When electrons as charge carriers in La₃YO₆ (Ia-3) is calculated with r²SCAN + spin-orbit coupling, the thermoelectric power at 600 K and a carrier density of 1e+18 cm⁻³ is -531 μV/K, the thermoelectric power at 600 K and a carrier density of 1e+19 cm⁻³ is -334 μV/K, the thermoelectric power at 600 K and a carrier density of 1e+20 cm⁻³ is -154 μV/K and the thermoelectric power at 600 K and a carrier density of 1e+21 cm⁻³ is -41 μV/K.
We ran r²SCAN on C49 ZrSi₂ (T/K = 600) and found that its median phonon MFP for thermal transport is 20 nm, its median speed of heat-carrying phonons is 3.7 km s⁻¹ and its κ-weighted median phonon relaxation time is 5.0 ps.
We ran HSE06 + spin-orbit coupling on holes in Cd2Sn2Sb3As (C2) and found that its thermoelectric power at 300 K and a carrier density of 1e+18 cm⁻³ is 148 μV/K, its thermoelectric power at 300 K and a carrier density of 1e+19 cm⁻³ is 176 μV/K and its thermoelectric power at 300 K and a carrier density of 1e+20 cm⁻³ is 74 μV/K.
We ran r²SCAN + spin-orbit coupling on electrons as charge carriers in monoclinic NiP₂ (remark: The undoped crystal's own electrons and holes change the coefficient by 10 μV/K or more up to 10¹⁸ per cm³ at 600 K and up to 10¹⁹ at 900 K, and the second set's often at heavier doping and lower temperature too. Those values hang on the gap, and on giving electrons and holes the same relaxation time. r2SCAN usually makes a gap too narrow) and found that its thermoelectric power at 300 K and a carrier density of 1e+18 cm⁻³ is -409 μV/K, its thermoelectric power at 300 K and a carrier density of 1e+19 cm⁻³ is -221 μV/K, its thermoelectric power at 300 K and a carrier density of 1e+20 cm⁻³ is -84 μV/K and its thermoelectric power at 300 K and a carrier density of 1e+21 cm⁻³ is -49 μV/K.